[DFT (r2SCAN)] rhombohedral KTlSr2Br6 [R3]: conduction-band effective mass = 0.91 m_0
[DFT (r2SCAN)] monoclinic La8Se11S [Pm]: conduction-band effective mass = 0.46 m_0
[PBEsol+D3(BJ)] tetragonal AgAlSiSe4 [I-4]: conduction-band effective mass = 0.19 m_0
[DFT (r2SCAN)] Ca2OTe [P4/nmm]: conduction-band effective mass = 0.36 m_0
[mTASK] Ag2HgCl2Br2 [C2]: conduction-band effective mass = 0.60 m_0
[DFT (LDA)] monoclinic InGaSe3 [P21/m]: conduction-band effective mass = 0.11 m_0
[DFT (r2SCAN)] CNAS (Ca3Al3Si2NbO14) (remark: doubtful): conduction-band effective mass = 2.96 m_0
[SCAN] CaAl2Te4 [I422]: conduction-band effective mass = 0.30 m_0
[OFR2] rhombohedral Pb5Se4Te [R-3m] (remark: doubtful): conduction-band effective mass = 0.15 m_0
[DFT (r2SCAN)] cubic BaY2O4 (barium yttrium oxide) [Fd-3m]: conduction-band effective mass = 0.47 m_0
[DFT (PBEsol)] orthorhombic LiLu2O3H [Immm]: conduction-band effective mass = 0.40 m_0
[r2SCAN+D3(BJ)-ATM] triclinic Cd4Al3GaAs4O4 [P1]: conduction-band effective mass = 0.12 m_0
[AM05] Na2LiSbSe4 [I-4]: conduction-band effective mass = 0.84 m_0
[mBEEF] SrCa2P2 [P-3m1]: conduction-band effective mass = 0.81 m_0
[SCAN+rVV10] orthorhombic Ga5PAs3Sb [Imm2]: conduction-band effective mass = 0.04 m_0
[DFT (r2SCAN)] trigonal CsCu3Se2 [P-3m1] (remark: doubtful: two programs disagree under PBEsol): conduction-band effective mass = 0.41 m_0
[DFT (r2SCAN)] K4Na2AsBi [P-6m2]: conduction-band effective mass = 0.11 m_0
[DFT (r2SCAN)] tetragonal LiCuSc2S4 [I-42m]: conduction-band effective mass = 1.34 m_0
[DFT (LDA)] trigonal PbZn3Se3Te [P3m1]: conduction-band effective mass = 0.73 m_0
[hybrid DFT (HSE06)] monoclinic Cs4AuAgAs2 [C2/m] (remark: doubtful): conduction-band effective mass = 0.40 m_0
[MVS] monoclinic ScAlPAs [Cm]: conduction-band effective mass = 1.86 m_0
[r2SCAN+rVV10] Ca2Nb2O7 [Cmc21]: conduction-band effective mass = 1.41 m_0
[hybrid DFT (HSE06)] SrCaAuAs [F-43m]: conduction-band effective mass = 0.15 m_0
[TM] tetragonal Ba2PtSe [P4/mmm] (remark: doubtful): conduction-band effective mass = 0.25 m_0